Calculated properties

Compound & Symmetry & System & Theory & AMSET input static dielectric constant ε_0 & Effective polar optical phonon energy ħω_po [meV] \\
\hline
ZnGeAsP & I212121 & - & phonons at Γ and the response to a field (r2SCAN+rVV10) & 13.3 & 39 \\
MgSn(BO3)2 & R-3 & - & phonons at Γ and the response to a field (r2SCAN+rVV10) & 8.0 & 71 \\
ZrSnO3 & R-3 & - & phonons at Γ and the response to a field (r2SCAN) & 14.8 & 71 \\
Mg2ZnTe3 & Cc & - & phonons at Γ and the response to a field (r2SCAN) & 8.3 & 30 \\
GaOF & Pmn21 & - & phonons at Γ and the response to a field (r2SCAN) & 12.4 & 59 \\
ordered ZnSe0.25S0.75 & R3m & - & phonons at Γ and the response to a field (r2SCAN+rVV10) & 8.7 & 40 \\
AgMg2AlSe4 & I-42m & - & phonons at Γ and the response to a field (r2SCAN) & 7.4 & 37 \\
ordered CdTe0.25Se0.75 & Pmm2 & - & phonons at Γ and the response to a field (r2SCAN+rVV10) & 10.2 & 24 \\
BiAlTeO6 & P312 & - & phonons at Γ and the response to a field (r2SCAN) & 22.5 & 53 \\
ordered Mg0.5Hg0.25Cd0.25S & I-42m & - & phonons at Γ and the response to a field (r2SCAN) & 9.3 & 29 \\
LaPaS4 & R-3m & - & phonons at Γ and the response to a field (r2SCAN) & 20.0 & 36 \\
beta-silver gallate & - & - & phonons at Γ and the response to a field (r2SCAN) & 10.4 & 45 \\
Sr3P14 & P21/c & - & phonons at Γ and the response to a field (r2SCAN) & 13.3 & 14 \\
RaTa8O14 & Pbam & temperature: 600, bands: hse06, carriers: holes, doping: 19 & phonons at Γ and the response to a field (r2SCAN) & 24.4 & 57 \\
ZnBe2Te3 & Cc & - & phonons at Γ and the response to a field (r2SCAN+rVV10) & 9.0 & 35 \\
Nb2S9 & P-1 & - & phonons at Γ and the response to a field (r2SCAN+rVV10) & 7.2 & 23 \\
Ge3P4 & I-42m & temperature: 600, bands: hse06, carriers: electrons, doping: 19 & phonons at Γ and the response to a field (r2SCAN) & 15.0 & 42 \\
BaCu2Te2 & Pnma & - & phonons at Γ and the response to a field (r2SCAN) & 16.7 & 15 \\
ordered Cd0.5Zn0.5Te & I-42d & - & phonons at Γ and the response to a field (r2SCAN+rVV10) & 10.5 & 22 \\
Mg5CdO6 & P-3m1 & temperature: 900, bands: hse06, carriers: electrons, doping: 19 & phonons at Γ and the response to a field (r2SCAN) & 11.5 & 79 \\
Sc2MoO6 & P42/mnm & - & phonons at Γ and the response to a field (r2SCAN) & 52.4 & 77 \\
BeSnSb2 & I-42d & temperature: 900, bands: hse06, carriers: holes, doping: 19 & phonons at Γ and the response to a field (r2SCAN+rVV10) & 15.0 & 17 \\
BeCdGe2P4 & I-4 & - & phonons at Γ and the response to a field (r2SCAN) & 12.1 & 45 \\
CaGeTe2 & R-3m & temperature: 300, bands: hse06, carriers: electrons, doping: 19 & phonons at Γ and the response to a field (r2SCAN) & 95.3 & 20 \\
MgAl2GeN4 & I-42m & - & phonons at Γ and the response to a field (r2SCAN) & 8.3 & 102 \\
CdBeSe2 & Pna21 & - & phonons at Γ and the response to a field (r2SCAN+rVV10) & 9.2 & 29 \\
Ba2ZnSi2O7 & C2/c & - & phonons at Γ and the response to a field (r2SCAN) & 9.0 & 46 \\
ordered AgInTe0.5S1.5 & C2 & - & phonons at Γ and the response to a field (r2SCAN) & 10.6 & 29 \\
Li2ZnSiTe4 & I-42m & - & phonons at Γ and the response to a field (r2SCAN) & 8.8 & 29 \\
MgGa2SnN4 & I-42m & - & phonons at Γ and the response to a field (r2SCAN+rVV10) & 10.0 & 86 \\
GaAlSnTe & Cc & - & phonons at Γ and the response to a field (r2SCAN+rVV10) & 15.5 & 22 \\
LaInO3 & P63cm & - & phonons at Γ and the response to a field (r2SCAN) & 14.3 & 60 \\